Computed values

Q: What does HSE06+D3 give for RhAlBr6 (#5)?
A: The calculated band gap is 3.0 eV.

Q: What does LDA (VWN) give for SrNiRuGe2 (#119) (+3% (001) biaxial strain)?
A: The calculated band gap is 0.0 eV.

Task: estimate the DFT (r2SCAN) result for Rb2CaPbO4 (P2/m).
Answer: calculated band gap 1.6 eV

Task: estimate the hybrid DFT (HSE06) result for MgCd2BeSe4 (#6) (constrained to the MgCd2BeS4 lattice).
Answer: calculated band gap 2.7 eV

Task: estimate the hybrid DFT (HSE06) result for GaAl2BN4 (#121) (-3% (001) biaxial strain).
Answer: calculated band gap 4.6 eV

Task: estimate the hybrid DFT (HSE06) result for SrGa2O4 (#11).
Answer: calculated band gap 5.0 eV
In the lab, SrGa2O4 (phase not stated) shows an optical gap of 4.7 eV (optical absorption).

Q: What does DFT (r2SCAN) give for Ni5Ag (#65) (constrained to the Ni5In lattice)?
A: The calculated band gap is 0.0 eV.

Task: estimate the SOGGA11-X result for MgV2S6 (#12) (-1.5% (001) biaxial strain).
Answer: calculated band gap 3.2 eV

Task: estimate the hybrid DFT (HSE06) result for ScBiO4 (C2/c).
Answer: calculated band gap 2.5 eV

Q: What does PBEsol+DMFT give for B11 TiAg (uniaxially strained by +1.6% along [110])?
A: The calculated band gap is 0.0 eV.

Task: estimate the DD-r2SCANH result for Na3In3SeS5 (#157) (at a pressure of 1.5 GPa).
Answer: calculated band gap 3.5 eV

Q: What does hybrid DFT (HSE06) give for GaAl3BAs5 (#160) (+1.5% (0001) biaxial strain)?
A: The calculated band gap is 0.8 eV.

Q: What does r2SCAN+SOC give for Hf4InSnN2 (P-6m2)?
A: The calculated band gap is 0.0 eV.

Q: What does hybrid DFT (HSE06) give for Tl2HgTe2 (#11)?
A: The calculated band gap is 0.0 eV.

Task: estimate the DFT (PBEsol) result for Al3BN2P2 (#115).
Answer: calculated band gap 0.2 eV

Q: What does PBE0 give for La3Tl3Se2STe3 (Cm)?
A: The calculated band gap is 2.6 eV.

Task: estimate the DD-r2SCANH result for ZnS (#160) (+4.5% (0001) biaxial strain).
Answer: calculated band gap 3.4 eV
When unstrained ZnS (zinc blende, F-43m) is measured, the band gap is 3.7 eV.

Q: What does HSEsol give for PtSb2 (Fm-3m)?
A: The calculated band gap is 0.0 eV.
When PtSb2 (Pa-3) is measured, the band gap is 0.1 eV (indirect, approximate, optical absorption).

Task: estimate the hybrid DFT (HSE06) result for Au4In3GaO8 (P-3m1).
Answer: calculated band gap 0.9 eV

Q: What does RS-DDH give for Cs2AuAs (#63)?
A: The calculated band gap is 1.7 eV.

Task: estimate the hybrid DFT (HSE06) result for Sn2Si7C (#160).
Answer: calculated band gap 0.0 eV

Task: estimate the vdW-DF result for Cs3La3Te5S (#8).
Answer: calculated band gap 1.9 eV

Task: estimate the vdW-DF-cx result for PtSi2 (#225).
Answer: calculated band gap 0.0 eV

Q: What does rVV10 give for ordered InSe0.75S0.25 (#6) (remark: doubtful: the gap is so narrow that the bands may be crossed or inverted)?
A: The calculated band gap is 0.1 eV.

Task: estimate the hybrid DFT (HSE06) result for SnNbS3Se (#156).
Answer: calculated band gap 0.0 eV

Q: What does DFT (r2SCAN) give for CsBrCl2 (R-3m)?
A: The calculated band gap is 2.7 eV.

Q: What does PBE0 give for Cs2O (#225)?
A: The calculated band gap is 3.5 eV.
Experiment gives Cs2O (R-3m) a band gap of 2.0 eV (approximate).

Task: estimate the B3LYP result for FrCsPb2F6 (Fm-3m) (-1.6% biaxial strain in the (111) plane).
Answer: calculated band gap 4.4 eV

Q: What does hybrid DFT (HSE06) give for YScIn2N4 (#123)?
A: The calculated band gap is 1.0 eV.

Q: What does DFT (PBEsol) give for LuInV2O8 (#119)?
A: The calculated band gap is 2.6 eV.

Task: estimate the DFT (r2SCAN) result for W3Rh5 (#38) (at a pressure of 6 GPa).
Answer: calculated band gap 0.0 eV

Q: What does GFN1-xTB (tight binding) give for GeC (R3m)?
A: The calculated band gap is 3.0 eV.